Ca3Pd3Sn in Cmcm by r²SCAN → intensity reflection coefficient at 450 nm 47 %, intensity reflection coefficient at 550 nm 47 %, intensity reflection coefficient at 633 nm 58 %, intensity reflection coefficient at 650 nm 60 %
Ta2PtS5 in Cmcm by r2SCAN+rVV10 → shortest Pt–S bond length 2.37 Å, shortest Ta–S bond length 2.46 Å
Rb2NbI2Cl4 in Fmmm by r2SCAN+rVV10 → mean Bader atomic volume of rubidium 29.3 Å^3, mean Bader atomic volume of niobium 13.0 Å^3, mean Bader atomic volume of iodine 45.9 Å^3, mean Bader atomic volume of chlorine 32.6 Å^3
TaNb4S8 in P6_3/mmc by r²SCAN → net magnetization 0.052 T, spin polarization of the density of states at the Fermi level 87 %
CsSb4O6Br in P6/mmm by r2SCAN with spin–orbit coupling → valence-band spin splitting 0.00 meV, spin-splitting parameter α of the valence band 0.00 eV Å, spin-splitting energy ΔE (CB) 0.00 meV, conduction band spin splitting parameter α_c 0.00 eV Å
SrMgZn10 in Pmmm by r²SCAN → intensity reflection coefficient at 450 nm 72 %, intensity reflection coefficient at 550 nm 69 %, intensity reflection coefficient at 633 nm 66 %, intensity reflection coefficient at 650 nm 66 %
Ba2TiS4 in I4/mmm by r2SCAN+rVV10 → electron effective mass in the ab plane 0.16 m0
YIr6Ge3Si in P-6m2 by r²SCAN → average Bader charge of Y 1.84 e, average Bader charge of Ir -0.76 e, average Bader charge of Ge 0.40 e, average Bader charge of Si 1.49 e
Nb2PdAl in P4/mmm by r²SCAN → formation energy per atom -0.38 eV/atom
C6H4CuN6O4 in C2/m by r2SCAN+rVV10 → rate of change of the band gap with pressure 6.3 meV/GPa, computed volume deformation potential of the band gap a_V -0.11 eV, computed logarithmic volume derivative of the minimum direct bandgap -0.13 eV, d ln μ/d ln V of the magnetic moment μ -0.11, bulk modulus 17.8 GPa
Mg2RhGa8 in P4/mmm by r²SCAN → shortest Rh–Ga bond length 2.52 Å, NN Ga–Ga separation 2.85 Å, shortest Mg–Ga bond length 2.90 Å
SrGeS3 in C2/m by r2SCAN+rVV10 → energy separation ΔE to the next valence band 0.51 eV
ZrFeB4 in Cmmm by r²SCAN → volume 8.8 Å³/atom
Sn(PF6)F in P1 by r2SCAN+rVV10 shifted to the HSE06 gap → E_onset (direct absorption, α = 1/μm) 6.39 eV, computed absorption edge offset above E_g 0.15 eV, E_onset (direct absorption, α = 10/μm) 6.72 eV, α_dir(589 nm) 0.00 per μm, ideal solar conversion efficiency of a 0.5 micron thick PV cell without phonon-assisted absorption 0.0 %
Cs4AuI3 in Cmmm by r2SCAN+rVV10 → Cs 5p electron count per atom (filled states) 6.0, occupied Cs 5p band center relative to the valence band maximum -7.33 eV, Au 5d electron count per atom (filled states) 10, occupied Au 5d band center relative to the valence band maximum -0.95 eV, I 5p electron count per atom (filled states) 5.7, occupied I 5p band center relative to the valence band maximum -0.85 eV
Ca2MgMnSe4 in P2/m by r²SCAN → mean Bader atomic volume of calcium 13.5 Å^3, mean Bader atomic volume of magnesium 6.3 Å^3, mean Bader atomic volume of manganese 13.0 Å^3, mean Bader atomic volume of selenium 34.6 Å^3
Hg3PaTe2Cl6 in P2_1/c by r2SCAN+rVV10 → tellurium electric field gradient (V_zz) -17.6 ×10²¹ V/m², (V_xx − V_yy)/V_zz at the Te site 0.23
CaMn7O12 in Im-3 by r2SCAN+U → imaginary part of the dielectric constant due to interband transitions at 0.5 eV 7.8, imaginary part of the dielectric constant due to interband transitions at 0.75 eV 9.3, imaginary part of the dielectric constant due to interband transitions at 1 eV 7.9, imaginary part of the dielectric constant due to interband transitions at 1.25 eV 4.5, imaginary part of the dielectric constant due to interband transitions at 1.5 eV 2.7, imaginary part of the dielectric constant due to interband transitions at 2 eV 2.4
BaYInBr6 in P-31c by r2SCAN+rVV10 → average Bader charge of Ba 1.58 e, average Bader charge of Y 2.09 e, average Bader charge of In 0.78 e, average Bader charge of Br -0.74 e
Pb5V3O12F in P6_3/m by r²SCAN → computed E_g (direct) 3.33 eV, bandgap calculated with spin–orbit coupling (SOC) 3.03 eV
CsKAsP2 in Fmmm by r2SCAN+rVV10 → As 4p electron count per atom (filled states) 3.7, occupied As 4p band center relative to the valence band maximum -3.14 eV, P 3p electron count per atom (filled states) 3.8, occupied P 3p band center relative to the valence band maximum -3.24 eV
Ba2VO4 in P2_1/c by r2SCAN+U → spacing between the uppermost valence band and the next one of like spin 0.00 eV
LaZn2Si2 in I4/mmm by r²SCAN → formation energy per atom -0.47 eV/atom
HfSnS4 in P2/m by r2SCAN+rVV10 → average Bader charge of Hf 2.27 e, average Bader charge of Sn 1.70 e, average Bader charge of S -0.99 e
Ti5Ir3 in P4/mmm by r²SCAN → Ti-3d N(E_F) per eV per Ti atom 0.52, Ir-5d N(E_F) per eV per Ir atom 0.43
La5AgSn2 in I4/mmm by r²SCAN → tin electric field gradient (V_zz) 8.59 ×10²¹ V/m², (V_xx − V_yy)/V_zz at the Sn site 0.45
ordered La2Br2.5Cl0.5 in C2/m by r2SCAN+rVV10 (remark: metallic, and in good metals electrons carry most of the heat) → K/G 2.22, speed of sound (longitudinal) 3.11 km s⁻¹, transverse elastic wave velocity v_t 1.65 km s⁻¹, Debye velocity 1.84 km s⁻¹, Debye temperature 175 K, κ_L,min 0.36 W m-1 K-1
half-Heusler MnPtSn in F-43m by r²SCAN → bare Drude plasma energy 6.36 eV, lowest volume plasmon energy E_p 1.98 eV, width Δ(ħω) of the transparency band above the plasmon 0.00 eV, −ε′/ε″ (633 nm) 0.11, solar absorptance α_s (opaque) 38 %, daylight transmission at 10 nm thickness 49 %
Cs2KVOF5 in I4mm by r2SCAN+U → in-plane (ab) hole effective mass 35 m0
Cs2AgAt5 in Fmmm by r2SCAN+rVV10 → formation energy per atom -0.82 eV/atom
Y3SbTe2 in Immm by r2SCAN+rVV10 → bandgap calculated with spin–orbit coupling (SOC) 0.00 eV
NbCr2Pt8 in Immm by r²SCAN → ω_p 2.88 eV, RMS Fermi velocity 3.58 ×10⁵ m/s, figure of merit ρ_0λ 23.7 ×10⁻¹⁶ Ω m², lowest free-carrier plasma energy 2.42 eV, largest intraband plasma frequency 3.29 eV, product of bulk resistivity and mean free path (ρ_0λ) along the optimal axis 18.0 ×10⁻¹⁶ Ω m²